1. Nb5Pb (Cmmm): DFT (PBEsol) density of states N(E) averaged over approximately EF ± 0.2 eV 0.850 states/eV per atom, G_VRH 54.36 GPa, Young's modulus (Voigt–Reuss–Hill average) 147.3 GPa, ν_VRH 0.355, aggregate compressional wave velocity VP 4.890 km s⁻¹, polycrystalline shear wave velocity 2.318 km s⁻¹
2. sodium gallium selenide NaGaSe2 (#164): BEEF-vdW enthalpy of formation -0.73 eV atom⁻¹
3. BaNi3 intermetallic (#166): OFR2 density of states N(E) averaged over approximately EF ± 0.2 eV 0.875 states/eV per atom, ⟨vF⟩ 2.911 10⁵ m/s
4. calcium aluminum oxide Ca3AlO (#221), +0.5% uniaxial strain along [110]: SOGGA (remark: doubtful: the k-mesh, or the interpolation on it, may be too coarse) strain energy per atom 0.122 meV atom⁻¹, uniaxial normal stress (compression negative) 0.464 GPa
5. Zr2PbAsTe2 (#115): vdW-DF-cx (remark: doubtful: it includes the strain energy of another functional's geometry) enthalpy of formation -0.70 eV atom⁻¹
6. hafnium titanium nitride HfTi2N2 (#71), at 10 GPa: PET-OMat-S (machine-learned potential) lowest optical phonon frequency at Γ (imaginary shown as negative) 120.8 1/cm
7. Mg2ZnHg3Se3Te3 (#8): PET-MAD-S 1.6 (machine-learned potential) cell volume per atom 30.3 Å3/atom
8. beryllium lithium chloride BeLi2Cl4 (#121): HSEsol bulk elastic modulus 18 GPa
9. sodium lithium strontium telluride NaLi3Sr2Te4 (#8): r2SCAN meta-GGA cell volume per atom 30.4 Å3/atom
10. Pt2AuZn3 (P4/mmm), at 3 GPa: HSE06 hybrid DFT lowest optical phonon frequency at Γ (imaginary shown as negative) 47.77 1/cm
11. Mg4CuGa intermetallic (#97), +3% biaxial strain in the (100) plane: r²SCAN+SOC cell volume per atom 19.3 Å3/atom
12. Na3Sc2AlSb3H3 (R3): MS1 (remark: doubtful) average electron effective mass 1.29 mₑ
13. strontium indium phosphide SrIn2P2 (#166), on the lattice of CaIn2P2: PET-OMat-S (machine-learned potential) (remark: without LO-TO splitting) top zone-centre optical mode 286 1/cm
14. Tl4SiGe3P4 (#8): PET-MAD-S 1.6 (machine-learned potential) cell volume per atom 25.8 Å3/atom
15. Tl2SrPb2Se4 (C2/m): DFT (PBEsol) (remark: doubtful) average high-frequency dielectric constant 11.25, direction-averaged n(0) 3.354
16. silver zinc indium sulfide AgZnInS3 (#8), on the lattice of AgCdInS3: r2SCAN meta-GGA lowest optical phonon frequency at Γ (imaginary shown as negative) 45.04 1/cm
17. VMoSb4 (Cm): r2SCAN meta-GGA density of states N(E) averaged over approximately EF ± 0.2 eV 0.475 states/eV per atom
18. HfZrNb2Si2 (I4mm): r2SCAN meta-GGA enthalpy of formation -0.77 eV atom⁻¹
19. Pt2Mo-type VNi2 (Immm): HSE12 density of states N(E) averaged over approximately EF ± 0.2 eV 0.539 states/eV per atom, ⟨vF⟩ 5.549 10⁵ m/s
20. yttrium niobate (#65): DFT (PBEsol) average electron effective mass 0.83 mₑ
21. Cu2NiSn intermetallic (#123): DFT (PBEsol) bulk elastic modulus 153 GPa
22. Pb4MgS5 (R-3m), at 2 GPa: DFT (PBEsol) lowest optical phonon frequency at Γ (imaginary shown as negative) 37.77 1/cm
23. Li2MgCd intermetallic (#225): LAK density of states N(E) averaged over approximately EF ± 0.2 eV 0.338 states/eV per atom, ⟨vF⟩ 10.47 10⁵ m/s
24. CrB-type YSi (Cmcm): DFT-LDA density of states N(E) averaged over approximately EF ± 0.2 eV 0.521 states/eV per atom, ⟨vF⟩ 4.365 10⁵ m/s